Computed values

We ran r²SCAN with a full core hole on an O atom (neighbours Zn at 1.96 Å (which has 4 O), In at 2.11 Å (5 O), In at 2.13 Å (5 O), Zn at 2.32 Å (4 O)) in a-InGaZnO4 at a low density of 4.75 g/cm³ (defect-free, quenched sample 3, 1 eV broadening, energy scale calibrated to ZnO's measured peak) (remark: not checked against measurements; a learned potential made the glass) and found that its O K-edge XANES peak height (absolute cross section, peak 1 of 2) is 1.03 Mb and its peak absorption cross section at the oxygen K edge (2nd peak out of 2) is 0.36 Mb.